Calculations on La4P3Se (I4/mmm, #139) with HSE12s yield an average DOS within approximately ±0.2 eV of the Fermi level of 0.217 states/eV per atom.
With RPA@r2SCAN, we obtain for LiNaSeO4 (I-4, #82) a heat of formation of -1.57 eV atom⁻¹.
With HSE, we obtain for MgBiO3 (R-3) a V/N of 13.3 Å3/atom.
Calculations on Ru3CoMo4W2 (Amm2, #38) with r²SCAN yield an average DOS within approximately ±0.4 eV of the Fermi level of 0.742 states/eV per atom, an electron spin polarization in an energy window around EF of -17.61 %, a maximum zone-centre vibrational frequency of the computational cell of 255.1 cm^-1 and a largest single-site spin moment (m_max) of 1.929 Bohr magnetons.
With AM05, we obtain for NbTiO4 (I-4m2, #119) a calculated bandgap of 0.00 eV.
With r²SCAN, we obtain for Sc3Ru2Au (Cmmm) a density ρ of 8.628 g/cc, an average nearest-neighbour interatomic distance of 2.755 angstrom, an a-axis length of 4.589 angstrom, a b-axis lattice constant of 13.56 angstrom, a lattice parameter c of 3.303 angstrom and an average distance from the Au site to its 8 nearest neighbors of 2.858 angstrom.
Calculations on Po3SeS5 (P1, #1) with PET-MAD-S 1.6+D3(BJ) (machine-learned potential) yield a shear modulus (VRH average) of 12.71 GPa, a Hill-averaged Young's modulus of 32.94 GPa, a maximum zone-centre vibrational frequency of the computational cell of 425.9 cm^-1, a mixing energy relative to PoSe2 and PoS2 in the C2/m structure of 4.373 meV atom⁻¹, a Poisson's ratio (Hill) of 0.296 and a polycrystalline longitudinal elastic wave velocity vl of 2.738 km s⁻¹.
Calculations on Pb5SSeTe3 (R3m, #160) with GGA-PBEsol yield a calculated direct gap Eg,dir of 0.474 eV.
Calculations on NaRbAsH (P3m1, #156) with r²SCAN yield a density ρ of 2.878 g/cc, an average nearest-neighbour interatomic distance of 2.287 angstrom, an a-axis length of 5.156 angstrom, a lattice parameter c of 4.622 angstrom and an average distance from the Rb site to its 3 nearest neighbors of 3.083 angstrom.
Calculations on TiMo2Te6 (C2/m, #12) with rVV10 yield a softest optical mode frequency at q = 0 (negative if unstable) of -61.13 cm^-1.
With rVV10, we obtain for Nb2W2S4Te3Se (Pm, #6) (remark: doubtful: the cell and its end members may not have kept one structure) a mixing energy relative to WNbS2Se2 and WNbS2Te2 in the R3m structure of -2.977 meV atom⁻¹.
With PBEsol+D3, we obtain for K4AuI2Cl (P2/m) a calculated direct gap Eg,dir of 3.231 eV.
Calculations on PbCd3SeTe3 (R3m, #160) with GGA-PBEsol (remark: doubtful) yield a mean high-frequency relative permittivity of 9.151 and a direction-averaged n(0) of 3.025.
Calculations on Pt5Co (P-62m, #189) with HSE (remark: doubtful: the run may have ended in a false, metastable or unconverged electronic or spin state; without LO-TO splitting) yield an ω_max(Γ) of 290 cm^-1.
With r²SCAN, we obtain for Ga5As3Sb2 (I-4m2) a V/N of 25.1 Å3/atom.
With PET-MAD-S 1.6+D3(BJ) (machine-learned potential), we obtain for MgAs2P2 (P21/c) a heat of formation of -0.32 eV atom⁻¹.